DFT results

| Compound | Space group | Method | Result |
|---|---|---|---|
| skutterudite Ge3Ir2Se3 | - | r²SCAN+rVV10 | total (electronic + ionic) dielectric constant 19 |
| Mn2La2Si2N | C2/m | r2SCAN | total magnetic moment per atom 0.0 μB/atom |